| compound | case | functional | nearest Ir neighbor distance of the N solute [Å] | Bader charge on the N solute atom [e] | volume of the Voronoi polyhedron around the N solute [Å^3] |
|---|---|---|---|---|---|
| N at the Σ3 (112)[1-10] symmetric tilt grain boundary in fcc Ir | most stable site, one solute atom per 0.72 nm² | DFT (r2SCAN) | 1.95 | -0.93 | 10.8 |